First-principles data

With rev-vdW-DF2, we obtain for the band of the rock of CH2 bonded to C and Si (mixed with the rock of CH3 bonded to C; the higher in wavenumber of 2 such; one mode per cell) at the reacting site after the step N-H* + Si(nPr)Cl3 → N-Si(nPr)Cl2* + HCl on β-Si3N4(0001) with 6.0 NH2/nm² and 6.0 NH/nm² (computational cell 1.5 nm² in area) (remark: such values missed their lab check in r2SCAN+rVV10; the product may have lower forms) a harmonic wavenumber of 795 cm-1. With r²SCAN+rVV10, we obtain for the band of the bend of GeH bonded to Ge and two Si (2 modes per cell) at the reacting site after the step SiH4(g) → SiH3* + H* (at the two atoms of one dimer (bare Ge and bare Ge)) on Si(001)-(2×1):H surface (termination intact outside the sites involved) (computational cell 2.4 nm² in area) (remark: the product may have lower forms) a harmonic wavenumber (intensity-weighted mean) of 569 cm-1 and a harmonic wavenumber with D in place of H of 406 cm-1. Calculations on a gain peak (mostly the Si-H stretch of SiH bonded to two C and Si) in the infrared difference spectrum (after less before, reacting groups only, field normal to the surface, 20 cm-1 line width) of the step C2H2(g) → C2H2* (at the two atoms of one dimer (bare Si and bare Si)) on otherwise H-covered 3C-SiC(001)-2×1 (1.5 nm² cell) with r²SCAN+rVV10 (remark: the product may have lower forms) yield a harmonic wavenumber of 2155 cm-1. With r²SCAN+rVV10, we obtain for the band of the antisymmetric deformation of CH3 bonded to C (mixed with the scissor of CH2 bonded to two C; 2 modes per cell) at the reacting site after the step O-H* + Si(nPr)Cl3 → O-Si(nPr)Cl2* + HCl on OH-terminated α-cristobalite SiO2(101) with 4.9 single Si-OH groups per nm² (computational cell 1.6 nm² in area) (remark: such values missed their lab check in r2SCAN+rVV10; the product may have lower forms) a harmonic wavenumber (intensity-weighted mean) of 1492 cm-1 and a harmonic wavenumber with D in place of H of 1084 cm-1. Calculations on a nearest-neighbor Al_Ga–H_i pair in monoclinic InGaZnO4 (IGZO) (P2/m, No. 10) (Ga and Zn ordered in rows, charge +1, C1 but nearly Cs symmetry, local vibrational mode: the highest of 4, mainly a stretch of O-H) with RPBE at r²SCAN's lattice yield a harmonic wavenumber of 3553 cm-1. Calculations on N on O's site next to a vacancy of In in bixbyite In2O3 (Ia-3) (charge +2, C1 symmetry, further mode above the host's phonon bands: the highest of 4, largest on an O with 4 In as neighbours) with r2SCAN (remark: the defect has a further local mode, which wasn't calculated) yield a harmonic wavenumber of 897 cm-1. With ωB97X-D3(BJ), we obtain for gaseous VOCl⁺ (doublet, cation of: chlorooxovanadium) a harmonic wavenumber (mode 1 of 3 in ascending order) of 216 cm-1, a harmonic wavenumber (mode 2 of 3 in ascending order) of 536 cm-1 and a harmonic wavenumber (mode 3 of 3 in ascending order) of 1222 cm-1. Calculations on the band of the bend of GeH bonded to three Ge (2 modes per cell) at the reacting site after the step O-H* + MoO2Cl2 → O-MoO2Cl* + HCl on Ge(100)-(2×1), with one OH and one H on each dimer, and every OH on the same side of the row (1.3 nm² cell) with r²SCAN+rVV10 (remark: the product may have lower forms) yield a harmonic wavenumber (intensity-weighted mean) of 557 cm-1 and a harmonic wavenumber with D in place of H of 397 cm-1.